Calculated properties

| Crystal | Space group | System | Theory | Remark | Result |
|---|---|---|---|---|---|
| Ru (elemental ruthenium) | No. 194 | defect pair of copper and off-center fluorine, each replacing one ruthenium atom,, 96-site cell, d_pair = 3.57 Å, site-to-site distance 4.27 Å, 3 host neighbors in common, CN(F–Ru) = 3 | r2SCAN meta-GGA | - | nearest F–Ru separation 2.14 Å; F off-site displacement 0.70 Å |
| shorted capacitor of wurtzite Al0.67Sc0.33N (0001) on Pt(111) and under Ti(0001) | - | 8 cation planes thick, ordered alloy with zigzag chains of the rarer cation, fcc Pt and hcp Ti strained to fit the film, single domain | r2SCAN+rVV10 | not checked against measurements | lower principal strain of the bottom electrode to fit the film (positive if tensile) 1.3 %; higher principal strain of the bottom electrode to fit the film (positive if tensile) 1.8 %; lower principal strain of the top electrode to fit the film (positive if tensile) -3.7 %; higher principal strain of the top electrode to fit the film (positive if tensile) -3.2 % |
| wurtzite GaN with Mg on 37.5% of the cation sites and Mo on 12.5% of the cation sites | - | stress-free, one quasi-random Ga24Mg18Mo6N48 cell, single domain | HSE06 hybrid DFT | not checked against measurements | piezoelectric stress coefficient e33 1.19 C m⁻²; piezoelectric stress coefficient e31 -0.28 C m⁻²; piezoelectric stress coefficient e15 -0.20 C m⁻²; effective piezoelectric stress coefficient e31,f of a clamped film -0.78 C m⁻² |
| zinc-blende cadmium monosulfide | - | Fe_i defect | r2SCAN with HSE06 band edges | a lower state may be missing; a further charge may be stable | max. stable charge state q 3 e; lowest stable defect charge state 0.00 e |